DFT results

Q: What does transition-state theory on r2SCAN+rVV10 give for the reaction O-H* + MoO2(acac)2 → O-MoO2(acac)* + Hacac (MoO2(acac)2 = bis(acetylacetonato)dioxomolybdenum) at a full inhibitor layer of (dimethylamino)trimethylsilane (bound by SiMe3(NMe2) + H* → SiC3H9* + C2H7N; 2.7 per nm²), less one molecule per cell, on a-Al<sub>2</sub>O<sub>3</sub> (7.2 OH/nm²) (cell footprint 1.11 nm², gas pressure set to 10 Pa) (remark: not checked against measurements; crowded by its periodic images; one patch of a glass that a learned potential made; the slab has a lower form; with estimated vibrations)?
A: The Arrhenius activation energy of the reaction from the adsorbed state at 250 °C is 0.99 eV, the log₁₀ of the Arrhenius prefactor for the surface reaction starting from the adsorbed state, in s⁻¹, at 250 °C is 13.1 and the log10[k(250 °C)/s⁻¹] for the adsorbed precursor state reacting is 3.5.

Q: What does ωB97M-V//r2SCAN+rVV10 give for the reaction HfCl4 → HfCl3* + Cl* at a full inhibitor layer of dichlorodimethylsilane (bound by SiMe2Cl2 + H* → SiC2H6Cl* + HCl; 3.3 per nm²) on a-HfO<sub>2</sub> (6.7 OH/nm²) (cell footprint 1.19 nm²) (remark: not checked against measurements; one patch of a glass that a learned potential made)?
A: The reaction energy from the separated reactants to the adsorbed products is 0.26 eV.

Q: What does transition-state theory on optB88-vdW//r2SCAN+rVV10 give for tetrakis(dimethylamido)hafnium adsorbed on a full inhibitor layer of 3-hexyne (bound by hexyne + H* → C6H11*; 3.1 per nm²) on TiN(111), with a full layer of O in the places of the next N, and H on one O in three (1.62 nm² cell, gas at 10 Pa) (remark: not checked against measurements; with estimated vibrations)?
A: The log10 of the equilibrium fractional coverage by the intact molecule at 250 °C, ignoring reactions is -7.5.

Task: estimate the optB88-vdW//r2SCAN+rVV10 result for the reaction RuO(μ-O)2* + H2 → RuH(OH)(μ-O)2* on Si(100)-(2×1), with one H on each dimer atom, carrying the product of RuO4 → RuO3* + O* (with further changes of bonds, opening one of the surface's Si-Si bonds, with one of its O inserted into a bond of the surface) (cell footprint 1.18 nm²) (remark: not checked against measurements; its electronic state is in doubt; the precursor's own reaction is doubtful; the reference surface relaxed to a lower form; the surface rearranged as it relaxed).
Answer: E<sub>a</sub> from the adsorbed state 0.22 eV, E<sub>TS</sub> relative to the separated reactants 0.13 eV and largest barrier from any local minimum along the path 1.22 eV

Q: What does rev-vdW-DF2//r2SCAN+rVV10 give for the reaction O-H* + hexyne → O-(hexyne·H)* (hexyne = 3-hexyne) on Ru(0001) surface covered by disordered RuO<sub>2</sub> with 3.8 OH/nm² (Ru native-oxide model) (cell footprint 1.57 nm²) (remark: not checked against measurements; a structure isn't fully relaxed; its electronic state is in doubt; one patch of a glass that a learned potential made; other bonds change too)?
A: The reaction energy from the separated reactants to the adsorbed products is -1.51 eV.

Q: What does transition-state theory on rev-vdW-DF2//r2SCAN+rVV10 give for the reaction MoCl5 → MoCl4* + Cl* at a full inhibitor layer of (dimethylamino)trimethylsilane (bound by SiMe3(NMe2) → SiC5H14N* + ½ H2; 2.2 per nm²) on bare Ru(10-10) (0.92 nm² cell, gas at 10 Pa) (remark: not checked against measurements; its electronic state is in doubt; r2SCAN+rVV10's magnetism here may be an artefact; the product can fall back, so it assumes a further step that takes 1 s; with estimated vibrations)?
A: The log10 of the site-normalised net rate (s⁻¹) at 250 °C, parallel reactions not considered is -3.8, the log10 of the site-normalised net rate (s⁻¹) at 400 °C, parallel reactions not considered is -2.9 and the log10 of the site-normalised net rate (s⁻¹) at 550 °C, parallel reactions not considered is -2.3.

Q: What does transition-state theory on optB88-vdW//r2SCAN+rVV10 give for tricarbonyl(trimethylenemethane)ruthenium adsorbed on 4H-SiC(0001), with one H on each top Si atom (0.98 nm² cell, gas at 10 Pa) (remark: not checked against measurements; on the hexagonally stacked one of this polytype's two terraces)?
A: The log10 of the equilibrium fractional coverage by the intact molecule at 250 °C, ignoring reactions is -9.2.

Task: estimate the transition-state theory on ωB97M-V//r2SCAN+rVV10 result for the reaction O-H* + TiBr4 → O-TiBr3* + HBr at a full inhibitor layer of (dimethylamino)trimethylsilane (bound by SiMe3(NMe2) + H* → SiC3H9* + C2H7N; 2.8 per nm²) on a-SiO<sub>2</sub> (4.1 OH/nm²) (cell footprint 1.45 nm², gas pressure set to 10 Pa) (remark: not checked against measurements; one patch of a glass that a learned potential made; the slab has a lower form; with estimated vibrations).
Answer: log10 of the site-normalised net rate (s⁻¹) at 250 °C, parallel reactions not considered -14.9, log10 of the site-normalised net rate (s⁻¹) at 400 °C, parallel reactions not considered -11.8 and log10 of the site-normalised net rate (s⁻¹) at 550 °C, parallel reactions not considered -9.8

Q: What does transition-state theory on r2SCAN+rVV10 give for the reaction Mo(C6H6)2 → C12H11Mo* + H* (by C-H scission) at a full inhibitor layer of butanethiol (bound by BuSH → C4H9S* + ½ H2; 6.1 per nm²), less one molecule per cell, on clean (110) surface of tungsten (cell footprint 1.48 nm², gas pressure set to 10 Pa) (remark: not checked against measurements; from a constrained structure, not a true saddle; the inhibitors move aside, over an unknown barrier; the reference layer relaxed to a lower form; the top may be a constrained point on the way into the layer; with estimated vibrations)?
A: The log₁₀ of the Arrhenius prefactor for the surface reaction starting from the adsorbed state, in s⁻¹, at 250 °C is 12.1, the log10[k(250 °C)/s⁻¹] for the adsorbed precursor state reacting is -1.4 and the log10 of the back-reaction rate constant in s⁻¹ at 250 °C is 7.2.

Task: estimate the transition-state theory on rev-vdW-DF2//r2SCAN+rVV10 result for MoF6 adsorbed on a full inhibitor layer of pyridine (bound by pyridine → C5H4N* + ½ H2; 4.6 per nm²), less one molecule per cell, on bare Mo(110) (1.54 nm² cell, gas at 10 Pa) (remark: not checked against measurements; the inhibitors move aside, over an unknown barrier; with estimated vibrations).
Answer: log10 of the equilibrium fractional coverage by the intact molecule at 400 °C, ignoring reactions 0.0

Q: What does r2SCAN+rVV10 give for the reaction SiH(NMe2)3 → Si(NMe2)3* + H* (SiH(NMe2)3 = tris(dimethylamino)silane) at a full inhibitor layer of butanethiol (bound by BuSH → C4H9S* + ½ H2; 6.1 per nm²) on clean (111) surface of copper (cell footprint 1.48 nm²) (remark: not checked against measurements; a structure isn't fully relaxed; a surface atom is drawn up, over an unknown barrier; from a constrained structure, not a true saddle; its electronic state is in doubt)?
A: The E<sub>TS</sub> relative to the separated reactants is 3.68 eV, the E<sub>a</sub> from the adsorbed state is 4.10 eV and the shift of the transition-state energy by the inhibitor, inhibited less uninhibited surface, each at its best site is 4.67 eV.

Task: estimate the r2SCAN+rVV10 result for the reaction MoO2Cl2 → MoO2Cl* + Cl* at a full inhibitor layer of (dimethylamino)trimethylsilane (bound by SiMe3(NMe2) → SiC5H14N* + H*; 2.7 per nm²) on bare CoSi2(111), ending in a Si-Co-Si trilayer (1.10 nm² cell) (remark: the inhibitors move aside, over an unknown barrier).
Answer: QTAIM charge of the reacting Mo atom at the transition state 1.68 e and QTAIM charge of the reacting Cl atom at the transition state -0.67 e

Q: What does transition-state theory on rev-vdW-DF2//r2SCAN+rVV10 (no better than guessing on published processes) give for the initial uptake of bis(ethylcyclopentadienyl)ruthenium with no inhibitor on bare Cu(110) versus methylated amorphous SiO2 (a model of SiOCH), with 2.8 Si-CH3 and 1.4 OH per nm² (precursor at 10 Pa) (remark: this method missed its lab check on sticking probabilities; first steps on ideal surfaces, not a film's selectivity; one patch of a glass that a learned potential made; the slab may have a lower form; this approach missed its lab check on selectivity; uptake on Cu(110) may be too high; uptake on SiOCH may be too high)?
A: The base-10 logarithm of the uptake rate on Cu(110) relative to SiOCH at 250 °C is 13.6 and the base-10 logarithm of the uptake rate on Cu(110) relative to SiOCH at 350 °C is 10.8.

Q: What does r2SCAN+rVV10 give for the reaction C2H5O* + H2 → EtOH + H* at a full inhibitor layer of ethanol (bound by EtOH → C2H5O* + H*; 5.1 per nm²) on bare C54 TiSi<sub>2</sub>(001) surface (cell footprint 1.57 nm²) (remark: the reference surface relaxed to a lower form; the slab has a lower form; the surface rearranged as it relaxed)?
A: The d<sub>TS</sub>(H–O) of the bond formed in the reaction is 1.40 Å, the interatomic H–H distance at the TS for a bond that breaks is 0.88 Å, the O–Ti separation at the saddle point for the bond that breaks is 1.96 Å, the lower bound on the magnitude of the imaginary vibrational frequency at the transition state is 720 cm-1 and the ZPE contribution to the energy of the transition state measured from the separated reactants is 0.09 eV.

Task: estimate the r2SCAN+rVV10 result for HfCl4 adsorbed on a full inhibitor layer of acetic acid (bound by AcOH + OH* → C2H3O2* + H2O; 5.6 per nm²) on Cu<sub>2</sub>O(100) with a bridging OH density of 5.6 nm⁻², as a model of the native oxide on Cu (cell footprint 1.43 nm²).
Answer: shortest distance from the molecule's Hf to an inhibitor's O 2.13 Å, h(Hf) of the precursor above the uppermost heavy atom of the unperturbed layer 0.3 Å and net QTAIM (Bader) charge of the adsorbed species -0.09 e

Task: estimate the transition-state theory on optB88-vdW//r2SCAN+rVV10 result for the reaction Mo(MeCp)(CO)2(NO) → Mo(CO)2(NO)* + MeCp* (Mo(MeCp)(CO)2(NO) = dicarbonyl(methylcyclopentadienyl)(nitrosyl)molybdenum) on amorphous WO<sub>3</sub> with an OH density of 4.1 nm⁻², as a model of native W oxide (cell footprint 1.46 nm², gas pressure set to 10 Pa) (remark: r2SCAN+rVV10 missed its lab check on sticking probabilities; from a constrained structure, not a true saddle; one patch of a glass that a learned potential made; with estimated vibrations).
Answer: log10[k(250 °C)/s⁻¹] for the adsorbed precursor state reacting 0.1

Task: estimate the transition-state theory on r2SCAN+rVV10 result for the reaction RuCpEt(CO)2 → RuC9H10O2* (in which its C bonds to the surface's N; RuCpEt(CO)2 = dicarbonyl(cyclopentadienyl)(ethyl)ruthenium) on bare c-TaN(100) (distorted) (cell footprint 1.54 nm², gas pressure set to 10 Pa) (remark: this method missed its lab check on sticking probabilities; a structure isn't fully relaxed; the ideal slab's distortion is peculiar to this cell; with estimated vibrations).
Answer: log₁₀ of the Arrhenius prefactor for the surface reaction starting from the adsorbed state, in s⁻¹, at 250 °C 12.8 and log10[k(250 °C)/s⁻¹] for the adsorbed precursor state reacting 5.2

Task: estimate the HSE06-D3(BJ)//r2SCAN+rVV10 result for H2 adsorbed on amorphous Ta<sub>2</sub>O<sub>5</sub> with 4.7 OH per nm² plus the O-MoO<sub>2</sub>Br* groups left by O-H* + MoO<sub>2</sub>Br<sub>2</sub> → O-MoO<sub>2</sub>Br* + HBr (cell footprint 1.27 nm²) (remark: not checked against measurements; one patch of a glass that a learned potential made; the precursor's own reaction is doubtful; the reference surface relaxed to a lower form; the slab has a lower form).
Answer: adsorption energy for molecular (undissociated) adsorption, negative if favorable -0.13 eV

Q: What does transition-state theory on ωB97M-V//r2SCAN+rVV10 give for the reaction O-H* + MoO2Cl2 → O-MoO2Cl* + HCl on GaN(0001), with OH on three in four of the top Ga atoms and H2O on the rest (1.05 nm² cell, gas at 10 Pa) (remark: not checked against measurements; other bonds change too; the polar slab has an unscreened field; the slab has a lower form)?
A: The −k<sub>B</sub> d ln k<sub>des</sub>/d(1/T) of the gaseous product at 250 °C is 0.31 eV and the log10 of the rate coefficient for desorption of the gaseous product in s⁻¹ at 250 °C is 12.6.

Task: estimate the transition-state theory on ωB97M-V//r2SCAN+rVV10 result for the reaction O-H* + HfCl4 → O-HfCl3* + HCl at a full inhibitor layer of butanethiol (bound by BuSH + OH* → C4H9S* + H2O; 5.5 per nm²), less one molecule per cell, on hydroxylated wurtzite ZnO(0001) (5.6 bridging OH/nm²) (cell footprint 1.44 nm², gas pressure set to 10 Pa) (remark: not checked against measurements; from a constrained structure, not a true saddle; other bonds change too; the polar slab has an unscreened field; the top may be a constrained point on the way into the layer; with estimated vibrations).
Answer: log10 of the site-normalised net rate (s⁻¹) at 150 °C, parallel reactions not considered 2.2, log10 of the site-normalised net rate (s⁻¹) at 250 °C, parallel reactions not considered 1.6 and log10 of the site-normalised net rate (s⁻¹) at 350 °C, parallel reactions not considered 1.2